{"formula": "Br-adsorbed RuAl(110) (θ = 12.0 Br/nm², initially adsorbate-free surface)", "case": "reaction Br(g) → Br(surface), 1.00 nm² cell", "xc": "rev-vdW-DF2//r2SCAN+rVV10", "remark": "r2SCAN+rVV10 missed its lab check; a rebuilt layer, which a real surface needn't reach; r2SCAN+rVV10's magnetism here may be an artefact", "average reaction energy from zero to this coverage [eV]": -2.84}
{"formula": "rearranged F-containing amorphous SiO2 after adsorption of 2.8 HF/nm²", "case": "reaction HF(g) → HF(surface, split or whole), 1.45 nm² cell", "xc": "r2SCAN+rVV10", "remark": "not checked against measurements; a rebuilt layer, which a real surface needn't reach; one patch of a glass that a learned potential made", "average reaction energy from zero to this coverage [eV]": -0.79, "average reaction energy from 1.4 per nm² to this coverage [eV]": -0.65}
{"formula": "initially clean monoclinic HfO2(-111) with 3.1 HF per nm² adsorbed", "case": "reaction HF(g) → HF(surface, split or whole), 1.31 nm² cell", "xc": "HSE06//r2SCAN+rVV10", "remark": "not checked against measurements; a rebuilt layer, which a real surface needn't reach", "average reaction energy from zero to this coverage [eV]": -1.84, "average reaction energy from 1.5 per nm² to this coverage [eV]": -1.79}
{"formula": "initially bare Cu(110), after adsorbing 8.4 S per nm²", "case": "reaction 1/2 S2(g) → S(surface), 0.72 nm² cell", "xc": "r2SCAN+rVV10", "remark": "this method missed its lab check; a rebuilt layer, which a real surface needn't reach", "average reaction energy from zero to this coverage [eV]": -2.30, "average reaction energy from 5.6 per nm² to this coverage [eV]": -1.55}
{"formula": "rearranged form of amorphous Si3N4 with NH2 and NH, after adsorbing 1.7 HF per nm²", "case": "reaction HF(g) → HF(surface, split or whole), 1.16 nm² cell", "xc": "RPBE//r2SCAN+rVV10", "remark": "not checked against measurements; a rebuilt layer, which a real surface needn't reach; its edge-sharing tetrahedra may be unusually reactive; one patch of a glass that a learned potential made", "average reaction energy from zero to this coverage [eV]": -2.31, "average reaction energy from 0.9 per nm² to this coverage [eV]": -2.24}
{"formula": "bare Ir(111) following sulfur adsorption, 3.9 × 10¹⁴ cm⁻² S added", "case": "reaction S(g) → S(surface), 0.76 nm² cell", "xc": "r2SCAN+rVV10", "remark": "this method missed its lab check", "average reaction energy from zero to this coverage [eV]": -5.69}
{"formula": "bare Ru(10-10) following oxygen adsorption, 26.2 × 10¹⁴ cm⁻² O added", "case": "reaction O(g) → O(surface), 0.92 nm² cell", "xc": "r2SCAN+rVV10", "remark": "this method missed its lab check; a rebuilt layer, which a real surface needn't reach; r2SCAN+rVV10's magnetism here may be an artefact", "average reaction energy from zero to this coverage [eV]": -4.71}
{"formula": "bare Al(111) following nitrogen adsorption, 4.8 × 10¹⁴ cm⁻² N added", "case": "reaction 1/2 N2(g) → N(surface), 0.83 nm² cell", "xc": "rev-vdW-DF2//r2SCAN+rVV10", "remark": "r2SCAN+rVV10 missed its lab check; a rebuilt layer, which a real surface needn't reach", "average reaction energy from zero to this coverage [eV]": -1.59, "average reaction energy from 3.6 per nm² to this coverage [eV]": -1.69}
{"formula": "AlN(10-10), with one F on each top Al and one H on each top N, after replacing 2.2 N per nm² by 3 F each", "case": "reaction N(surface) + 3 HF(g) → 3 F(surface) + NH3(g), 0.93 nm² cell", "xc": "HSE06//r2SCAN+rVV10", "remark": "not checked against measurements; a rebuilt layer, which a real surface needn't reach", "average reaction energy from zero to this coverage [eV]": -2.05, "average reaction energy from 1.1 per nm² to this coverage [eV]": -2.10}
{"formula": "Si(110)-H surface (one H on each top Si atom) at an adsorbed HCl coverage of 2.4 per nm²", "case": "reaction HCl(g) → HCl(surface, split or whole), 1.25 nm² cell", "xc": "RPBE//r2SCAN+rVV10", "remark": "r2SCAN+rVV10 missed its lab check on metals; a rebuilt layer, which a real surface needn't reach", "average reaction energy from zero to this coverage [eV]": -0.39, "average reaction energy from 1.6 per nm² to this coverage [eV]": -0.63}
{"formula": "initially bare α-Al2O3(0001) with 10.2 × 10¹⁴ O atoms/cm² each replaced by 2 F", "case": "reaction O(surface) + 2 HF(g) → 2 F(surface) + H2O(g), 1.37 nm² cell", "xc": "r2SCAN+rVV10", "remark": "not checked against measurements; a rebuilt layer, which a real surface needn't reach", "average reaction energy from zero to this coverage [eV]": -2.14, "average reaction energy from 7.3 per nm² to this coverage [eV]": -1.59}
{"formula": "bare Rh(100) following oxygen adsorption, 13.9 × 10¹⁴ cm⁻² O added", "case": "reaction H2O(g) → O(surface) + H2(g), 1.15 nm² cell", "xc": "rev-vdW-DF2//r2SCAN+rVV10", "remark": "r2SCAN+rVV10 missed its lab check; a rebuilt layer, which a real surface needn't reach", "average reaction energy from zero to this coverage [eV]": 0.75}
{"formula": "initially bare anatase TiO2(101), after replacing 3.4 O per nm² by S", "case": "reaction O(surface) + 1/2 S2(g) → S(surface) + 1/2 O2(g), 1.16 nm² cell", "xc": "RPBE//r2SCAN+rVV10", "remark": "not checked against measurements", "average reaction energy from zero to this coverage [eV]": 1.98}
{"formula": "Si0.5Ge0.5(100)(2×1) with one H on each dimer atom and 4.9 HCl per nm² adsorbed onto it", "case": "reaction HCl(g) → HCl(surface, split or whole), 1.23 nm² cell", "xc": "rev-vdW-DF2//r2SCAN+rVV10", "remark": "r2SCAN+rVV10 missed its lab check on metals; a rebuilt layer, which a real surface needn't reach; one random arrangement of the alloy", "average reaction energy from zero to this coverage [eV]": -0.74, "average reaction energy from 3.3 per nm² to this coverage [eV]": -0.70}